DFT results

Calculations on an I atom (in H2ISi; bonded to Si) of reacted SiH2I2 (split into H2ISi (on O) and I (on Zn)) on clean amorphous InGaZnO4 surface (adsorbed at an areal density of 0.86/nm²) with r²SCAN ΔSCF on r²SCAN+rVV10 geometries (remark: not checked against measurements; one small patch, and a learned potential made the glass; other products may be lower) yield a core-level I 3d5/2 binding-energy shift (relative to I bonded to Si in gaseous SiH2I2) of -0.72 eV, an initial-state part of the I 3d5/2 shift (relative to I bonded to Si in gaseous SiH2I2) of 0.27 eV and a final-state (screening) part of the I 3d5/2 shift (relative to I bonded to Si in gaseous SiH2I2) of -0.99 eV.
With r²SCAN on r²SCAN+rVV10 geometries, we obtain for a C atom (bonded to 3 H and Al) of intact adsorbed AlMe3 on bare cubic TaN(100), distorted (coverage 0.65 per nm²) (remark: the thin slab distorts; the surface is metastable, as it has a lower form) a Bader charge of C (ground state) of -0.72 e, a Bader charge of C (with the core hole, counting its charge) of -1.40 e and an adsorbate's gain of Bader electrons with the core hole (which overstates the charge transfer) of 0.36.
Calculations on the electron-induced dipolar dissociation of gaseous HfHCl2 into H⁻ and HfCl2⁺ with PBE0-D3(BJ)//ωB97X-D3(BJ) (remark: not checked against measurements) yield a thermochemical threshold energy at 0 K of 9.83 eV.
Calculations on CHCCHC on Ir(111) with 5.8 preadsorbed O atoms per nm² (lateral cell area: 1.03 nm²) with optB88-vdW//rev-vdW-DF2 (remark: the same calculation in rev-vdW-DF2 missed its lab check on clean surfaces) yield a formation energy (against CH4(g) and H2(g)) of 5.53 eV and a change in adsorption energy from the clean surface (positive if weaker) of 1.06 eV.
With transition-state theory on rev-vdW-DF2//r²SCAN+rVV10, we obtain for the reaction H2(g) + Br* → H* + HBr(g) (exchange with a surface group; the two bonds swap partners) at a surface Si atom on Si(111)-Br surface (lateral cell area of 1.15 nm²) (remark: not checked against measurements; a higher saddle may lie on the way) a log10 of the rate of crossing the barrier in s⁻¹ (from the gas at 1 Torr, per free site, 400 °C) of -12.2, a log10 of the rate of crossing the barrier in s⁻¹ (from the gas at 1 Torr, per free site, 600 °C) of -8.5, a log10 of the rate of crossing the barrier in s⁻¹ (from the gas at 1 Torr, per free site, 800 °C) of -6.1 and a log10 of the rate of crossing the barrier in s⁻¹ (from the gas at 1 Torr, per free site, 1000 °C) of -4.5.
With DFT-HSE06, we obtain for interstitial P in cubic Sc2O3 (Ia-3) (remark: the guest may have taken a host atom's site) a distance from the P atom to its nearest neighbour, Sc (charge -3) of 2.27 Å.
Calculations on CaCu5-type LaCu5 with PBEsol + Boltzmann transport (remark: the same calculation in r2SCAN missed its lab check; the phonons aren't converged) yield a phonon-limited resistivity at 673 K (along a) of 70.0 μΩ cm, a phonon-limited resistivity at 673 K (along c) of 32.5 μΩ cm and a phonon-limited resistivity at 673 K (averaged over directions) of 50.6 μΩ cm.
Calculations on a Ga atom (bonded to 4 O; 2.48 Å from the defect) at an O vacancy holding one H (charge +1; as H on metal; the missing O was bonded to 3 Ga; nearest metals Ga at 2.0 Å, Ga at 2.4 Å, Ga at 2.5 Å, Ga at 3.1 Å and Zn at 3.5 Å) in amorphous Ga-Zn oxide (Ga:Zn = 5:1) with DFT-r2SCAN (remark: not checked against measurements; a learned potential made the glass; without the cell's charged background, about 0.2 eV higher per unit of positive charge; with the core hole its sign may differ) yield an initial-state Ga 1s binding-energy shift (relative to its element's mean in the defect-free film) of 0.17 eV and an initial-state Ga 1s binding-energy shift (relative to the same atom without the defect) of 0.04 eV.
With PBEsol on rescaled r²SCAN geometries, we obtain for a free-standing 0.43 nm diameter [100] nanowire of Rh (Fm-3m, #225) (4-atom repeat unit, axial transport at 300 K) (remark: not checked against measurements) a ballistic conductance of 4.37 G₀, a ballistic conductance per cross-sectional area of 2.37 ×10¹⁵ S/m², a ratio to the bulk's ballistic conductance per area of 0.991, a ratio to the bulk's conductivity (at the same constant relaxation time) of 0.404 and a share of the ballistic conductance in the majority spin channel of 31 %.
Calculations on the gas-phase reaction InH2(nPr) → InH2 + nPr with r²SCAN-D4//PBE0-D3(BJ) (remark: not checked against measurements) yield a bond dissociation enthalpy at 298 K of 223.8 kJ/mol.
With ωB97M-V//PBE0-D3(BJ), we obtain for the gas-phase reaction CoCp(C2H4)2 + H2 → CoH(C2H4)2 + CpH (remark: not checked against measurements; unsure, as CCSD(T) disagrees; a ground state's spin is unsure) a reaction enthalpy at 298 K of 133.0 kJ/mol, a Gibbs energy of reaction at 298 K and 1 bar of 106 kJ/mol, a Gibbs energy of reaction at 500 K and 1 bar of 88 kJ/mol and a Gibbs energy of reaction at 700 K and 1 bar of 70 kJ/mol.
With DFT-r2SCAN, we obtain for a near-interface O vacancy with added NH, for a-HfO2 on a-In2O3 (depth in a-HfO2 = 0.0 Å, relative to interface 1) (remark: one site in one model; a lower structure may be missing; the passivant doesn't stay bonded at the defect; its depth differs with its charge; not checked against measurements) a binding energy (positive if bound) relative to a free NH radical (charge +2 before and after) of 1.90 eV.
Calculations on a free-standing (0001) film of 5 cation layers cut from layered hexagonal (P63/mmc) AlN (orientation given in the axes of a 3.3 × 3.3 × 4.1 Å cell, both faces clean) with HSE06 on r²SCAN+rVV10 geometries (remark: this method missed its lab check; the k-mesh can miss a band edge) yield an ionisation energy (from the bulk band edge, mean of both faces) of 5.46 eV.
With r²SCAN+rVV10//rev-vdW-DF2, we obtain for the reaction Ti(Cp)* → Ti(cyclo[CCHCHCHCH])* + H* on Si-terminated C49-TiSi2(021) (axes a < c < b) (remark: this method puts whole depositions too far uphill) a reaction energy (each species adsorbed separately) of 0.26 eV.
Calculations on the reaction Mo(NtBu)2(NMe2)2 → Mo(NtBu)(NMe2)2* + NtBu* (Mo(NtBu)2(NMe2)2 = bis(tert-butylimido)bis(dimethylamido)molybdenum) on clean Mo(110) surface (surface cell area 1.54 nm², p = 10 Pa) with transition-state theory on optB88-vdW//r²SCAN+rVV10 (remark: r2SCAN+rVV10 missed its lab check on sticking probabilities) yield a log10 of the net rate per site in s⁻¹, ignoring competing reactions (150 °C) of 4.2, a log10 of the net rate per site in s⁻¹, ignoring competing reactions (250 °C) of 4.1, a log10 of the net rate per site in s⁻¹, ignoring competing reactions (350 °C) of 4.1 and a log10 of the net rate per site in s⁻¹, ignoring competing reactions (450 °C) of 4.0.
Calculations on the β polymorph of Ga2O3 (C2/m) with 9.5×10²⁰ tantalum atoms per cm³ in place of 2.5% of its gallium atoms (neutral dopant in a periodic supercell, site coordinated by 6 O, undoped r2SCAN lattice parameters, without SOC) with LAK on r²SCAN geometries (remark: not checked against measurements) yield a mean energy of the second-lowest majority-spin Ta d level in the conduction band (above the valence band edge) of 4.91 eV, a bottom of the second-lowest majority-spin Ta d level in the conduction band (above the valence band edge) of 4.83 eV, a top of the second-lowest majority-spin Ta d level in the conduction band (above the valence band edge) of 5.03 eV, a filling of the second-lowest majority-spin Ta d level in the conduction band of 0.0 % and a share on Ta of the second-lowest majority-spin Ta d level in the conduction band of 72 %.
Calculations on P1 Pt1 Y1 (P-6m2, #187) with r²SCAN + Boltzmann transport with electron-phonon scattering (remark: this method missed its lab check) yield a phonon-limited resistivity at 295 K (along a) of 29.0 μΩ cm, a phonon-limited resistivity at 295 K (along c) of 24.0 μΩ cm, a phonon-limited resistivity at 295 K (from the conductivity's mean over directions) of 27.1 μΩ cm and an electron mean free path at 295 K, as ρλ over the phonon-limited resistivity of 6.54 nm.
Calculations on an antiparallel bilayer of WSi2N4 on MoSi2N4 in AbBcBbA AcCbCcA stacking (stacking sequence read from the bottom up, capital letters denote anions, lattice-matched by strain) with r²SCAN+rVV10 (remark: not checked against measurements) yield an energy relative to AbBcBbA BaAcAaB stacking of 80.92 meV per unit cell, an interlayer spacing between the facing atomic planes of 3.464 Å and an electrostatic potential step (vacuum above minus below) of 1.0 mV.
Calculations on rhodium at the zinc position in O1 Zn1 (overall spin moment 2 μB when the defect charge is +1, 3 μB when it is 0) with DFT-HSE06 (remark: a lower electronic state was found; one vibration describes it poorly; from an extrapolated curve; such barriers missed their lab check, and real ones can be far lower) yield a Marcus capture barrier (electron capture at charge +1) of 0.05 eV, a classical capture barrier from the configuration-coordinate curves (hole capture at charge 0) of 0.03 eV and a Marcus capture barrier (hole capture at charge 0) of 0.01 eV.
With rev-vdW-DF2, we obtain for *BHF → *BF + *H over W(110) (remark: not checked against measurements) a reaction energy (each species adsorbed separately) of -0.28 eV.
Calculations on the reaction CH3CH(CH3)NC(CH3)N* → CH3CH(CH3)NCCH3* + N* on Al-terminated θ-CuAl2(001) with rev-vdW-DF2 (remark: this method missed its lab check) yield an activation barrier from the adsorbed reactant of 0.94 eV.
Calculations on Al (Fm-3m) (under a constant hydrostatic pressure of 8 GPa, in shear on (111) along [11-2], other stresses relaxed, stress and strain counted from the hydrostatic state) with DFT-r2SCAN (remark: past the first instability in r2SCAN) yield a volume change (at 17.5% shear strain) of 1.1 %, a volume change (at 21% shear strain) of 1.4 % and a volume change (at 24.5% shear strain) of 1.6 %.
With ωB97M-V/SMD//B3LYP-D4 with no outer waters, we obtain for the aqueous conversion of [Co(C6H5O7)(OH)(H2O)2]²⁻ (distorted octahedral, quartet, ligand bound by 1 alcohol OH and 2 carboxyl O, protonated at coordinated alcohol O) to [Co(C6H5O7)(OH)(H2O)]²⁻ (trigonal bipyramidal, quartet, ligand bound by 1 alcohol OH and 2 carboxyl O, protonated at coordinated alcohol O) (balanced by liquid water; ligand, in any protonation state: citrate) (remark: not checked against measurements) a standard Gibbs energy change at 25 °C of -7.5 kJ/mol.
With optB88-vdW//rev-vdW-DF2, we obtain for the elementary step SiH3Cl* + * → SiH3* + Cl* on Mo5Si3(110) with Si termination (remark: the same calculation in rev-vdW-DF2 missed its lab check; a lower path, on which other bonds change too, may exist; it probably has a faster way to split) an activation barrier from the adsorbed reactant of 1.05 eV and an energy of the transition state relative to the gas-phase reactant of -0.14 eV.